Computed values

rhombohedral AlB5N6 in R3 was studied in PBEsol, where its harmonic average of the effective mass of holes over crystal directions equals 0.753 m₀. Within PBE, delafossite silver aluminium oxide in R-3m is found to have a lowest ω_opt(Γ) (< 0 if imaginary) of 98.02 cm-1, a direction-averaged optical dielectric constant of 5.801, an isotropically averaged refractive index n(λ → ∞) of 2.409 and a n_e − n_o of -0.088. Within LDA+U, trigonal titanium(IV) oxide in P3221 (fixed GeO2 cell) (remark: doubtful) is found to have a harmonic average of the effective mass of holes over crystal directions of 1.579 m₀. Experiment gives unstrained TiO2 (anatase, I41/amd) a hole mass of 0.8 m_e (298 K). tetragonal praseodymium cuprate in I4/mmm was studied in r2SCAN (remark: doubtful), where its formation energy equals -2.8 eV per atom.